Computed values

## normal spinel MgAl$_{2}$O$_{4}$, point defect Li$_{Al}$
DD-RSH-CAM results
ZPL energy for electron capture by the -1 charge state: 5.81 eV
lattice reorganization energy λ (e⁻ capture, initial q = -1): 1.66 eV
avg. phonon energy (e⁻ capture at q = -1): 73 meV
lower-bound estimate of the Huang–Rhys parameter S for electron trapping in charge state -1: 22.8
classical electron capture barrier ΔE$_{b}$ (initial charge -1): 2.60 eV
luminescence band maximum for radiative capture of an electron by the defect with charge -1: 4.15 eV

## cubic Sc$_{2}$O$_{3}$, point defect Au$_{i}$
r²SCAN with HSE06 band edges results
remark: a lower state may be missing
zero-phonon line energy E$_{ZPL}$ for capture of a hole by the defect with charge -1: 3.40 eV
Franck–Condon shift for hole capture at charge -1: 1.46 eV
PL FWHM (300 K, hole capture, initial charge -1): 0.71 eV

## Si$_{2}$CN$_{4}$ (Aea2), point defect Re$_{Si}$
r²SCAN with HSE06 band edges results
ZPL energy for electron capture by the +1 charge state: 3.33 eV
lattice reorganization energy λ (e⁻ capture, initial q = +1): 0.59 eV
avg. phonon energy (e⁻ capture at q = +1): 117 meV
classical electron capture barrier ΔE$_{b}$ (initial charge +1): 3.18 eV
PL FWHM (300 K, electron capture, initial charge +1): 0.63 eV

## Ga7AlAs8 (F-43m), interstitial Ti, an ordered alloy
HSE06 results
remark: a lower state may be missing; this method missed its lab check on levels
ZPL energy for electron capture by the +2 charge state: 0.88 eV
lattice reorganization energy λ (e⁻ capture, initial q = +2): 0.13 eV
avg. phonon energy (e⁻ capture at q = +2): 25 meV
lower-bound estimate of the Huang–Rhys parameter S for electron trapping in charge state +2: 5.1
classical electron capture barrier ΔE$_{b}$ (initial charge +2): 1.09 eV
luminescence band maximum for radiative capture of an electron by the defect with charge +2: 0.75 eV

## ferroelectric LiNbO$_{3}$, point defect Sc$_{Li}$
DD-RSH-CAM results
zero-phonon line energy E$_{ZPL}$ for capture of a hole by the defect with charge +1: 5.15 eV
Franck–Condon shift for hole capture at charge +1: 0.84 eV
average phonon energy ⟨ħω⟩ for hole trapping at a defect of charge +1: 95 meV
lower limit of the Huang-Rhys parameter for hole capture at q = +1: 8.9
classical nonradiative hole-trapping barrier (defect charge +1 before capture): 5.54 eV
peak photon energy emitted if hole capture by the +1 charge state is radiative: 4.31 eV

## zincblende BP (F$\bar{4}$3m), point defect Pt$_{B}$
DD-RSH-CAM results
ZPL energy for electron capture by the +1 charge state: 1.12 eV
lattice reorganization energy λ (e⁻ capture, initial q = +1): 0.11 eV
avg. phonon energy (e⁻ capture at q = +1): 60 meV
lower-bound estimate of the Huang–Rhys parameter S for electron trapping in charge state +1: 1.9
classical electron capture barrier ΔE$_{b}$ (initial charge +1): 2.22 eV
luminescence band maximum for radiative capture of an electron by the defect with charge +1: 1.01 eV

## luzonite Ga$_{0.75}$Al$_{0.25}$As (P$\bar{4}$3m), point defect H$_{As}$, chemically ordered alloy
r²SCAN with HSE06 band edges results
ZPL energy for electron capture by the +2 charge state: 0.84 eV
lattice reorganization energy λ (e⁻ capture, initial q = +2): 0.47 eV
avg. phonon energy (e⁻ capture at q = +2): 19 meV
lower-bound estimate of the Huang–Rhys parameter S for electron trapping in charge state +2: 25.4
classical electron capture barrier ΔE$_{b}$ (initial charge +2): 0.07 eV

## ordered Mg$_{0.5}$Zn$_{0.5}$Se (P$\bar{4}$m2), point defect Nb$_{Zn}$, chemically ordered alloy
HSE06 results
ZPL energy for electron capture by the +2 charge state: 2.21 eV
lattice reorganization energy λ (e⁻ capture, initial q = +2): 0.41 eV
avg. phonon energy (e⁻ capture at q = +2): 30 meV
lower-bound estimate of the Huang–Rhys parameter S for electron trapping in charge state +2: 13.7
classical electron capture barrier ΔE$_{b}$ (initial charge +2): 1.98 eV
luminescence band maximum for radiative capture of an electron by the defect with charge +2: 1.80 eV

## hexagonal germanium dioxide, cerium incorporated on the germanium sublattice
DD-RSH-CAM results
remark: not checked against measurements
ZPL energy for electron capture by the +1 charge state: 5.58 eV
lattice reorganization energy λ (e⁻ capture, initial q = +1): 2.55 eV
avg. phonon energy (e⁻ capture at q = +1): 44 meV
classical electron capture barrier ΔE$_{b}$ (initial charge +1): 0.90 eV
luminescence band maximum for radiative capture of an electron by the defect with charge +1: 3.03 eV
PL FWHM (300 K, electron capture, initial charge +1): 0.95 eV

## InAl3P4 (P-43m), Ce on In's site, an ordered alloy
r²SCAN with HSE06 band edges results
remark: not checked against measurements
ZPL energy for electron capture by the +1 charge state: 1.80 eV
lattice reorganization energy λ (e⁻ capture, initial q = +1): 0.18 eV
avg. phonon energy (e⁻ capture at q = +1): 44 meV
lower-bound estimate of the Huang–Rhys parameter S for electron trapping in charge state +1: 4.1
classical electron capture barrier ΔE$_{b}$ (initial charge +1): 3.59 eV
PL FWHM (300 K, electron capture, initial charge +1): 0.25 eV

## 3C-SiC, point defect Au$_{i}$
r²SCAN with HSE06 band edges results
remark: a lower state may be missing; the guest may have taken a host atom's site
ZPL energy for electron capture by the +2 charge state: 1.43 eV
lattice reorganization energy λ (e⁻ capture, initial q = +2): 0.27 eV
avg. phonon energy (e⁻ capture at q = +2): 77 meV
lower-bound estimate of the Huang–Rhys parameter S for electron trapping in charge state +2: 3.5
classical electron capture barrier ΔE$_{b}$ (initial charge +2): 1.26 eV
PL FWHM (300 K, electron capture, initial charge +2): 0.36 eV

## Al$_{7}$BN$_{8}$ (Cm), point defect Ar$_{i}$, chemically ordered alloy
DD-RSH-CAM results
remark: the carriers may be the host's own; a lower state may be missing; the guest may have taken a host atom's site; this method missed its lab check on levels
ZPL energy for electron capture by the +3 charge state: 4.17 eV
lattice reorganization energy λ (e⁻ capture, initial q = +3): 1.41 eV
avg. phonon energy (e⁻ capture at q = +3): 95 meV
lower-bound estimate of the Huang–Rhys parameter S for electron trapping in charge state +3: 14.8
classical electron capture barrier ΔE$_{b}$ (initial charge +3): 1.35 eV
luminescence band maximum for radiative capture of an electron by the defect with charge +3: 2.76 eV

## wurtzite InN, point defect Pt$_{i}$
r²SCAN with HSE06 band edges results
remark: an unsure finite-size correction; a lower state may be missing; this method missed its lab check on levels
zero-phonon line energy E$_{ZPL}$ for capture of a hole by the defect with charge +1: 0.38 eV

## Zn$_{2}$SnO$_{4}$ (P4$_{1}$22), point defect Pt$_{Sn}$
HSE06 results
remark: the carriers may be the host's own; a charge may not be stable
ZPL energy for electron capture by the +1 charge state: 2.68 eV
lattice reorganization energy λ (e⁻ capture, initial q = +1): 0.67 eV
avg. phonon energy (e⁻ capture at q = +1): 68 meV
lower-bound estimate of the Huang–Rhys parameter S for electron trapping in charge state +1: 9.7
classical electron capture barrier ΔE$_{b}$ (initial charge +1): 1.52 eV
luminescence band maximum for radiative capture of an electron by the defect with charge +1: 2.01 eV

## ferroelectric LiTaO3 (R3c), interstitial Ag
r²SCAN with HSE06 band edges results
remark: a lower state may be missing; a charge may not be stable; the guest may have taken a host atom's site
ZPL energy for electron capture by the +2 charge state: 3.62 eV
lattice reorganization energy λ (e⁻ capture, initial q = +2): 1.20 eV
avg. phonon energy (e⁻ capture at q = +2): 54 meV
lower-bound estimate of the Huang–Rhys parameter S for electron trapping in charge state +2: 22.1
classical electron capture barrier ΔE$_{b}$ (initial charge +2): 1.22 eV
PL FWHM (300 K, electron capture, initial charge +2): 0.68 eV

## Ga3AlP4 (P-43m), interstitial Au, an ordered alloy
r²SCAN with HSE06 band edges results
remark: a lower state may be missing
zero-phonon line energy E$_{ZPL}$ for capture of a hole by the defect with charge -1: 1.52 eV
Franck–Condon shift for hole capture at charge -1: 0.31 eV
average phonon energy ⟨ħω⟩ for hole trapping at a defect of charge -1: 29 meV
lower limit of the Huang-Rhys parameter for hole capture at q = -1: 10.8
classical nonradiative hole-trapping barrier (defect charge -1 before capture): 1.19 eV
PL FWHM (300 K, hole capture, initial charge -1): 0.31 eV